UFeAl (P-62m): calculated and measured properties

Lattice constant a: calculated: DFT-PBEsol 6.425 Å | measured: 6.672 Å (hexagonal, X-ray diffraction); 6.67 Å (Fe2P type)
Formation energy: calculated: DFT-r2SCAN -0.098 eV/atom; DFT-PBEsol -0.157 eV/atom; PET-OMat-S (machine-learned potential) -0.229 eV/atom | measured: -74.1 kJ/mol, or -0.256 eV/atom (formation enthalpy, high-temperature calorimetry)
Lattice constant c: calculated: DFT-PBEsol 3.963 Å | measured: 3.981 Å (hexagonal, X-ray diffraction); 3.992 Å (Fe2P type)